Simulation summary

CdZn4O5 [Cc] by DFT (r2SCAN) => calculated smallest direct band-gap energy E_g,dir 0.88 eV
Ni5B3(101) [I4/mcm], non-spin-polarized by DFT (r2SCAN) => work function Φ 5.06 eV
RbGdO2 [R-3m] by hybrid DFT (HSE06) => calculated smallest direct band-gap energy E_g,dir 5.00 eV
KSrTa2O6 [P4/mmm], (101) surface by r2SCAN+rVV10 => surface energy 1.52 J/m²
monoclinic NbTe2 by DFT (r2SCAN) => heat of formation -0.54 eV atom⁻¹
LaW4O12 [Im-3m] by DFT-PBEsol => G-modulus 125 GPa, E 320 GPa
Ga7AlP8 [F-43m], Si on P's site by r2SCAN, against HSE06's band edges => E_A − E_V 0.24 eV, energy separation between the deepest defect level and the nearest band edge 0.24 eV
ZnTiNb2O8 [C2/c] by hybrid DFT (HSE06) => calculated smallest direct band-gap energy E_g,dir 4.64 eV, calculated SOC-corrected band gap 4.58 eV, crystallographic density D_x 5.37 g/cc, E_hull (compound itself excluded from the hull) 11 meV/atom
Mg2HgSe3 [Cc], Ge on Se's site by the study of a defect (r2SCAN+rVV10, against HSE06's band edges) => defect formation enthalpy at mid-gap E_F under the growth conditions most favourable to the defect 2.83 eV
MnAl2Si [P6_3/mmc] by the RPA on formation and cohesion (on r2SCAN's orbitals) => cohesive energy in the random-phase approximation 3.58 eV atom⁻¹
Cu7MgSb8F48 [Fm-3m] by DFT (r2SCAN) => crystallographic density D_x 3.75 g/cc, E_hull (compound itself excluded from the hull) 70 meV/atom, E_coh 3.69 eV atom⁻¹, density of states at the Fermi level 0.05 per eV per atom
chalcopyrite CdSiAs2 [I-42d], temperature: 300, doping: 18 by scattering in proportion to the density of states in r2SCAN => thermoelectric power at an electron density of 10¹⁸ cm⁻³ and 300 K for a relaxation time inversely proportional to the density of states -133 μV/K, Seebeck coefficient α (p-type, carrier concentration 10¹⁸/cm³, 300 K, τ(E) ∝ 1/DOS(E)) 256 μV/K
Hf6ON [R-3] by r2SCAN+rVV10 => G-modulus 91 GPa, E 231 GPa
Sc3MoN4 [P2/c] by r2SCANh => net magnetic moment μ 0.00 μB per atom
Cr2Rh3 [I4/mmm] by DFT (r2SCAN) => bulk modulus B_0 201 GPa
Hf3Cu4 [I4/mmm] by DFT (r2SCAN) (remark: the magnetic order is undecided) => max. atomic moment 0.13 μB, saturation magnetization 0.03 T, absolute value of the spin polarization at E_F 2 %
YAgGa [C2/m] by r2SCAN, harmonic => softest optical mode frequency at the Γ point (r2SCAN, negative for an unstable mode) 64 1/cm, highest optical phonon frequency at the Gamma point calculated with r2SCAN without LO/TO splitting 212 1/cm, lowest wavenumber of the cell-doubling phonons calculated with r2SCAN (negative if imaginary) 48 1/cm, largest imaginary phonon frequency (r2SCAN, given as negative, 0 if none) 0 1/cm, highest phonon frequency calculated with r2SCAN 218 1/cm, avg. phonon freq. (DFT, r2SCAN) 123 1/cm
BiAlSe3 [Ama2], neutral Se vacancy by r2SCAN+D4 => ΔM_tot per vacancy 0.00 μB
CoOs(101) [Pmma] by DFT (r2SCAN) => surface energy 3.03 J/m²
RbAgSn3 [I4mm] by r2SCAN+rVV10 => V/N 28.9 Å³ per atom
hexagonal Laves phase YRu2(10-10) by r2SCAN+rVV10 => work function Φ 3.24 eV
Nb2SiTe4 [P-1] by r2SCAN+D4 => crystallographic density D_x 6.58 g/cc, E_hull (compound itself excluded from the hull) -29 meV/atom
Cs16SrHg7I8Br24(010) [Cm] by DFT (r2SCAN) (remark: perhaps lowered by a distortion) => surface energy 0.24 J/m²
BaCo2Ge2 [I4/mmm] by DFT (r2SCAN) => G-modulus 36 GPa, E 90 GPa
HfSi(111) [Cmcm] by DFT (r2SCAN) => surface energy 1.60 J/m²
CsOsO3N(010) [Pnma] by DFT (r2SCAN) => surface energy 0.15 J/m²
La3IrGe2 [Pnma] by DFT (r2SCAN) => G-modulus 28 GPa, E 72 GPa
Sc2SeS2 [Immm] by DFT (r2SCAN) => crystallographic density D_x 3.39 g/cc, E_hull (compound itself excluded from the hull) 13 meV/atom, E_coh 5.41 eV atom⁻¹
NiPt3O6 [Cmmm], (001) surface by r2SCAN+U+rVV10 => surface energy 1.90 J/m²
ErInTe2 [R-3m] by hybrid DFT (HSE06) (remark: 4f levels left out) => calculated E_g 0.24 eV
ZrZn2Sn [P4/mmm], (001) surface by DFT (r2SCAN) => surface energy 1.21 J/m²
K2Sn2O3(0001) [R-3m] by r2SCAN+rVV10 (remark: the crystal distorts in a learned potential) => electron affinity (semilocal DFT) 1.40 eV, IE (semilocal DFT) 2.54 eV